compound, case, functional, remark, ¹⁷O quadrupolar coupling constant C_Q [MHz]
amorphous InGaZnO4, "O atom (bonded to 1 In, 1 Ga and 2 Zn at 1.84 to 2.29 Å), defect-free, quenched sample 7", LAK on r²SCAN geometries, such values missed their lab check; a learned potential made the glass, -2.47